Task: estimate the rev-vdW-DF2 result for OH* decomposition into H* + O* on nickel/silicon-terminated NiSi(111) with 13.0 O per nm² already adsorbed (1.16 nm² cell) (remark: this method missed its lab check on clean surfaces' barriers; the layer has a lower arrangement that the search missed; the surface itself rearranges; the layer rearranges into a lower form than its reference; may include a further rebuilding of the surface).
Answer: energy of the transition state less that on the clean surface, both relative to the gas -0.18 eV

Task: estimate the DFT-HSE06 result for the complex formed by a F-for-C substitution and a vanadium-for-Si substitution in 4H-silicon carbide (P6$_{3}$mc, no. 186) (4H polytype, charge -1, spin 3/2, on the hexagonal site of Si and the quasi-cubic site of C, about Cs symmetry).
Answer: net spin on all the C atoms 0.20 electrons, net spin on all the F atoms 0.07 electrons, net spin on all the Si atoms 0.49 electrons and net spin on all the V atoms 2.24 electrons

Q: What does DFT-r2SCAN give for solute Ti atoms in molybdenum phosphide (P$\bar{6}$m2, no. 187) (rich limits set by the pure elements or spontaneous vacancies, ignoring other compounds) (remark: this method missed its lab check; this route is in doubt)?
A: The equilibrium activation energy of diffusion by Mo vacancies, from its most stable site (Mo-rich) is 6.27 eV and the equilibrium activation energy of diffusion by Mo vacancies, from its most stable site (P-rich) is 4.86 eV.

Task: estimate the r2SCAN+rVV10 result for a free-standing (111) film of 6 cation layers cut from monoclinic (P21/c) Hf0.5Zr0.5O2 (Hf and Zr in alternate planes, bare, doped with 2 Y for Hf and 1 O vacancy per 49 Å² cell, dopants in the outermost cation layer) (remark: not checked against measurements; the k-mesh can miss a band edge).
Answer: ionisation energy (face near the dopants) 6.70 eV, ionisation energy (far face) 7.05 eV, electron affinity (face near the dopants) 2.54 eV, electron affinity (far face) 2.89 eV and theoretical band gap (counting any surface states) 4.16 eV

Task: estimate the DFT-PBEsol result for La on In's site in wurtzite InN (P63mc) (neutral).
Answer: distance from La to N (the 3 nearest N) 2.33 Å and distance from La to N (the 4th nearest N) 2.36 Å

Task: estimate the rev-vdW-DF2 result for SiH$_{3}$N(CH$_{3}$)$_{2}$/CoSi(100) (Co/Si termination, acac precoverage 2.6 × 10¹⁴ cm⁻²) (1.56 nm² cell, acac: acetylacetonate) (remark: it may split as it lands).
Answer: net Bader charge on the adsorbate 0.00 e, work function change on adsorption 0.04 eV and highest harmonic wavenumber of the adsorbate 3007 cm-1

Task: estimate the DFT-PBEsol result for Ca$_{5}$Ti$_{4}$O$_{13}$ (Ruddlesden-Popper) (stress-free, space group Cmc21) (remark: not checked against measurements).
Answer: lowest zone-center optical phonon (44-atom cell, no LO-TO splitting) 42 cm-1 and highest zone-center optical phonon (44-atom cell, no LO-TO splitting) 792 cm-1

Q: What does PBEsol ΔSCF on r2SCAN+rVV10 geometries give for a Ti atom (in Cl3Ti; bonded to 3 Cl, and to 2 O of the surface) of the adsorbed product of the step TiCl3* → TiCl2* + Cl* (earlier: TiCl4 dissociates at its bond to Cl) on bare monoclinic HfO2(-111) (coverage 0.76 per nm²) (remark: its lab check passed, but had no case like this; its calibration, in a metal, may not carry over; the product may have lower forms; less sure, as electrons probably drifted into a level that the hole pulls down; less sure for a transition metal in a compound)?
A: The core-level Ti 2p3/2 binding energy (from the vacuum level of the adsorbate-free surface, calibrated to one measured line) is 462.66 eV.

Q: What does rev-vdW-DF2 give for SiH4 adsorbed on Ni-terminated δ-Ni2Si(100) (axes b < a < c) precovered with 13.4 Si per nm² (1.05 nm² cell)?
A: The longest Si-H bond length within the adsorbate is 1.50 Å.

Task: estimate the DFT-HSE06 result for a vanadium-for-Si substitution in beta-silicon nitride (P6$_{3}$/m, no. 176) (charge -1, spin 1, about Cs symmetry, nucleus: Si with 4 N at 1.69 to 1.75 Å, 3.16 Å from the atom with the most spin, mean of 2 alike) (remark: the isotropic part lacks core polarization).
Answer: principal ²⁹Si hyperfine value (smallest in size) -10.5 MHz, principal ²⁹Si hyperfine value (middle in size) -10.7 MHz and principal ²⁹Si hyperfine value (largest in size) -13.2 MHz

Task: estimate the DFT-HSE06 result for the complex formed by an O-for-N substitution and a N vacancy in cubic boron nitride (in the lowest form on its migration path) (remark: the pair may not be bound; a rival form or path lies close; not checked against measurements).
Answer: relaxation volume (charge +2, Fermi level at the valence band top) -0.2 Å³ and relaxation volume (charge +2, Fermi level at the conduction band bottom) 0.9 Å³

Task: estimate the rev-vdW-DF2//r2SCAN+rVV10 result for the reaction HBr(g) → Br(surface) + 1/2 H2(g) on Si(111) slab with Br surface coverage of 1.3 atoms per square nanometre, built from the bare (2×2) surface with adatoms and rest atoms (1.53 nm² cell) (remark: r2SCAN+rVV10 missed its lab check on metals).
Answer: mean reaction energy (from zero up to this coverage) -1.73 eV